Fe2CoAl2Ga2 (Fmmm), -3% biaxial strain in the (001) plane | r2SCAN | maximum first-shell Fe–neighbour separation r_max: 2.449 angstrom | relative change in the (001) interplanar spacing: 1.730 %
FeRhNi4 (Amm2), -1% biaxial strain in the (001) plane | PBEsol | maximum first-shell Fe–neighbour separation r_max: 2.601 angstrom | relative change in the (001) interplanar spacing: 0.897 %
MnCoFe (Pnma) | r2SCAN | maximum first-shell Fe–neighbour separation r_max: 2.459 angstrom
FeMnYSi2 (F222), at 6 GPa | PBEsol | maximum first-shell Fe–neighbour separation r_max: 2.272 angstrom | (V − V0)/V0: -3.611 %
FeSrN2 (Cmce), +2.25% biaxial strain in the (100) plane | r2SCAN | maximum first-shell Fe–neighbour separation r_max: 1.888 angstrom | relative change in the (100) interplanar spacing: -1.487 %
Ni8CoFe3 (Cmmm), +1% biaxial strain in the (001) plane | PBEsol | maximum first-shell Fe–neighbour separation r_max: 2.488 angstrom | relative change in the (001) interplanar spacing: -1.112 %
Mn2CoFe3 (C2/m), +0.8% biaxial strain in the (001) plane | PBEsol (remark: doubtful) | maximum first-shell Fe–neighbour separation r_max: 2.487 angstrom | relative change in the (001) interplanar spacing: -0.555 %
Fe4Si3Ge3 (C222), -0.75% uniaxial strain along [001] | r2SCAN | maximum first-shell Fe–neighbour separation r_max: 2.933 angstrom | average Poisson strain: 0.177 %
Ni4Pd4Fe (C2/m), -2% biaxial strain in the (100) plane | PBEsol | maximum first-shell Fe–neighbour separation r_max: 2.655 angstrom | relative change in the (100) interplanar spacing: 1.867 %
CoFe2B2 (Immm), at 5 GPa | PBEsol | maximum first-shell Fe–neighbour separation r_max: 2.711 angstrom | (V − V0)/V0: -1.774 %
Fe2Pt (C2/m), at 9 GPa | PBEsol | maximum first-shell Fe–neighbour separation r_max: 2.994 angstrom | (V − V0)/V0: -3.797 %
Ni7PtCoFe3 (Pmmm) | PBEsol | maximum first-shell Fe–neighbour separation r_max: 2.569 angstrom
Fe3Ni7 (C2/m), +4.5% biaxial strain in the (001) plane | r2SCAN | maximum first-shell Fe–neighbour separation r_max: 2.747 angstrom | relative change in the (001) interplanar spacing: -3.212 %
Fe5Ge2 (Ibam), +1% biaxial strain in the (001) plane | PBEsol | maximum first-shell Fe–neighbour separation r_max: 2.883 angstrom | relative change in the (001) interplanar spacing: -1.105 %
CdCoFe14 (Cmmm) | r2SCAN | maximum first-shell Fe–neighbour separation r_max: 3.069 angstrom
Fe5CoGa2 (Pbam) | PBEsol | maximum first-shell Fe–neighbour separation r_max: 2.571 angstrom
SnFeAg2S4 (Fmm2), +2% biaxial strain in the (001) plane | PBEsol | maximum first-shell Fe–neighbour separation r_max: 2.261 angstrom | relative change in the (001) interplanar spacing: -2.769 %
Fe4Mo3NbTi4 (P2/m), at 8 GPa | r2SCAN | maximum first-shell Fe–neighbour separation r_max: 3.002 angstrom | (V − V0)/V0: -3.550 %
Fe3Se4 (C2/m), -2% uniaxial strain along [100] | PBEsol | maximum first-shell Fe–neighbour separation r_max: 3.022 angstrom | average Poisson strain: 0.269 %
MnFe5GeGa (Amm2), +0.5% uniaxial strain along [010] | PBEsol | maximum first-shell Fe–neighbour separation r_max: 2.647 angstrom | average Poisson strain: -0.165 %
NiFe3 (Immm), at 2 GPa | PBEsol | maximum first-shell Fe–neighbour separation r_max: 2.876 angstrom | (V − V0)/V0: -0.991 %
Y2FeCoGe4 (C2), +2.25% biaxial strain in the (001) plane | r2SCAN | maximum first-shell Fe–neighbour separation r_max: 2.390 angstrom | relative change in the (001) interplanar spacing: -2.444 %
Ag2FeSc6 (Amm2) | PBEsol | maximum first-shell Fe–neighbour separation r_max: 2.783 angstrom
H4FeO2Cl2 (C2/m) | r2SCAN | maximum first-shell Fe–neighbour separation r_max: 2.071 angstrom